Formula; Space group; Case; Functional; Remark; Result
Fe-Co-Al compound FeCoAl₂; Fm-3m; -; GGA-PBEsol; without LO-TO splitting; top zone-centre optical mode 371 cm^-1
vanadium monoselenide; P6₃/mmc; +2% uniaxial strain along [0001], other dimensions held; MACE-MPA-0 (machine-learned potential); not the ground state; "E_strained − E_unstrained 2.366 meV/atom; uniaxial stress σ (positive in tension) 2.092 GPa"
WIrTiAl; F-43m; -; GGA-PBEsol; -; formation energy per atom -0.23 eV per atom
CaScCu₂Ge₂ (calcium scandium copper germanide); P-3m1; -; GGA-PBEsol; -; calculated bandgap energy 0.00 eV